## Ca3Cd2 in No. 164
DFT-r2SCAN results
density: 3.515 g/cm³
mean distance to the nearest neighbour: 3.179 Å
lattice constant a: 5.376 Å
lattice constant c: 6.512 Å
mean distance from the Cd site to its 11 nearest neighbours: 3.384 Å

## Mo2RuAl3 in No. 194, cell parameters taken from Nb2RuAl3
DFT-r2SCAN results
density of states within about 0.4 eV of the Fermi level: 0.545 states/eV per atom

## Zn3In3AsP2Te3 in No. 8
DFT-HSE06 results
volume: 28 Å³ per atom

## NaSrSb in No. 216
DFT-PBEsol results
mean electronic relative permittivity: 6.785
long-wavelength refractive index (mean over directions): 2.605
birefringence (extraordinary less ordinary index): 0.000

## MgZn3O4 in No. 156, +0.75% [0001] uniaxial strain
DFT-r2SCAN results
mean transverse strain: -0.286 %

## Cs3NaMoWO8 in No. 156, ε_biax = -0.5% in the (0001) plane
DFT-r2SCAN results
static dielectric constant: 8

## NaSrInF6 in P312
DFT-r2SCAN results
electron effective mass: 0.61 electron masses

## SrPt2GeAl in No. 119
DFT-PBEsol results
elastic constant C33: 144.2 GPa
elastic constant C44: 40.60 GPa
Drude plasma energy (mean over directions): 5.464 eV
Drude plasma energy (in the basal plane): 6.243 eV
Drude plasma energy (along c): 3.410 eV
resistivity times mean free path, ρλ (mean over directions): 11.68 10⁻¹⁶ Ω m²

## MnHgCl2 in No. 12, ε_biax = +0.8% in the (010) plane
DFT (LDA) results
theoretical band gap: 0.5 eV

## MoPt in No. 123
HSE12s results
density of states within about 0.2 eV of the Fermi level: 0.662 states/eV per atom
mean Fermi velocity: 5.469 10⁵ m/s

## cesium hexafluoroosmate(V) in No. 166
r2SCAN+rVV10 results
remark: doubtful
hole mass (harmonic mean over directions): 8.060 m_e

## Li2GaBSe4 in No. 82
DFT-r2SCAN results
static dielectric constant: 8